Calculated properties

regular Si-Si bond with added H and OH near the interface of nitrided SiO2 on Si(001), distance from interface 1 into the Si: 1.2 Å by HISS (remark: one site in one model; a lower structure may be missing; not checked against measurements) => binding energy (positive if bound) relative to a free H atom and a free OH radical (charge 0 before and after) 5.95 eV, binding energy (positive if bound) relative to a free H atom and a free OH radical (Fermi level at the VBM of Si) 5.95 eV, binding energy (positive if bound) relative to a free H atom and a free OH radical (Fermi level at mid-gap of Si) 5.95 eV, binding energy (positive if bound) relative to a free H atom and a free OH radical (Fermi level at the CBM of Si) 5.95 eV